DFT-PBEsol gives hexagonal As2Ba3Bi [P-62m, no. 189] an average volume per atom of 38.2 Å3/atom.

DFT-HSE06 gives the (11-20) surface plane of rhombohedral AtBaBiSr [R3m, no. 160] (7.5 Å film) an E_vac − E_CBM of 2.71 eV.

DFT-HSE06 gives the (110) surface plane of monoclinic Ba4Br5Sb [C2/m, no. 12] (19.0 Å film) a theoretical minimum direct energy gap of 2.185 eV.

r2SCAN+rVV10 predicts that the (010) surface plane of orthorhombic GaO [Immm, no. 71] (9.9 Å film) has an ionization potential (IP) of 5.56 eV.

DFT-r2SCAN gives the (110) surface plane of orthorhombic Cu3InO2 [Cmce, no. 64] (11.4 Å film) a mean NN distance of 1.938 Å, a height difference between the highest and lowest nuclei in the film of 9.208 Å and a smallest interatomic separation of 1.823 Å.

DFT-HSE06 gives a neutral copper vacancy in tetragonal CuRh3Sc4 [P4/mmm, no. 123] (32-atom cell, from the pure elements) (remark: doubtful: it includes the strain energy of another functional's geometry) an E_f of 1.26 eV.

r2SCAN+D3(BJ) gives a two-dimensional (2D) nanosheet of monoclinic Hf3S4Te4Zr [Pm, no. 6] (2 layers) a cleaving energy of 0.34 J/m^2.

DFT-r2SCAN predicts that a substitutional arsenic impurity at the niobium site (12-fold site) in tetragonal Nb5Se4 [I4/m, no. 87] (1 in 15) has an electronic density of states near the Fermi level (within about 0.4 eV) of 0.431 states/eV per atom.

DFT-PBEsol gives a neutral nickel antisite on the platinum site (next to 12 Ni) in monoclinic MnNi8Pt3 [P2/m, no. 10] (24-atom cell, from the pure elements) an E_f of 0.49 eV.

r2SCAN+SOC predicts that a neutral scandium vacancy (13-fold site) in trigonal Ga3O2Sc9 [P-3m1, no. 164] (28-atom cell) has an electronic density of states near the Fermi level (within about 0.4 eV) of 0.780 states/eV per atom.

DFT-PBEsol predicts that a (100)-oriented film of CdGeK2Se4 (about 8 Å thick (on the ordered crystal's own axes), with S for the outermost Se) has an ionization potential (IP) of 5.59 eV.

DFT-HSE06 predicts that orthorhombic Ba2CuGe4Pt3 [C222, no. 21] has an electronic density of states near the Fermi level (within about 0.4 eV) of 0.395 states/eV per atom.

r2SCAN+rVV10 gives hexagonal Ga3Ge2IrMg3 [P-62m, no. 189] (remark: doubtful: it includes the strain energy of another functional's geometry) a formation enthalpy of -0.33 eV/atom.

PBEsol+DMFT predicts that Mn substituting for Ag (site 1 of 3) in Ag6TaNbTe8 [P-4m2] (1 in 12) has a largest lasting magnetic moment of any d shell in the paramagnetic regime of 4.520 μB and a largest unscreened (instantaneous) d-shell local moment of 4.581 μB.

DFT (LDA) predicts that trigonal Al3GeNbO14SiSr3 [P3, no. 143] has an average volume per atom of 12.4 Å3/atom.

DFT-PBEsol gives neutral interstitial boron in tetragonal GaSn3Sr2Zn4 [P-4m2, no. 115] (30-atom cell) an electronic density of states near the Fermi level (within about 0.4 eV) of 0.272 states/eV per atom.

HLE17 gives Zn substituting for In (4-fold site) in In2CuAu3Sn3 [P3m1] (1 in 8) an electronic density of states near the Fermi level (within about 0.4 eV) of 0.366 states/eV per atom.

r2SCAN+rVV10 predicts that tetragonal NNbZr [P4/nmm, no. 129] has an electronic density of states near the Fermi level (within about 0.2 eV) of 0.472 states/eV per atom.

optPBE-vdW gives the (100) surface plane of monoclinic Co2Cu5 [C2/m, no. 12] (12.3 Å film) a net magnetic moment μ of 0.43 μB per atom.

r2SCAN+rVV10 gives the (110) surface plane of monoclinic Ge3Ni2O8 [C2/m, no. 12] (4.9 Å film) an E_surf of 1.59 J/m^2.

DFT-PBEsol predicts that monoclinic Rb2Se4SrZn2 [C2/m, no. 12] has a harmonic average of the effective mass of holes over crystal directions of 0.750 m_0.

DFT-r2SCAN predicts that tetragonal CuFeHf2 [P4/mmm, no. 123] has a polycrystalline longitudinal sound velocity of 4.088 km s⁻¹, a transverse elastic wave velocity in the polycrystal of 1.996 km s⁻¹ and a θD from the mean sound velocity of 263.2 K.

DFT-PBEsol gives cubic Co2Np [Fd-3m, no. 227] an electronic density of states near the Fermi level (within about 0.4 eV) of 2.040 states/eV per atom, a spin polarization P close to the Fermi level of 48.60 % and a maximum local spin moment of 2.352 μB. Measurements on Co2Np (Fd-3m) find an ordered moment of 0.5 μB (Laves phase, polycrystal, for Np, 5 K, field-induced ferromagnetic state above 25 kOe, neutron diffraction).

HSE06+D3(BJ) predicts that a substitutional phosphorus impurity at the tellurium site (site 1 of 2) in trigonal Hf2Se3Te [P3m1, no. 156] (1 in 8) (remark: doubtful: it includes the strain energy of another functional's geometry) has a ΔE_sub of 1.09 eV.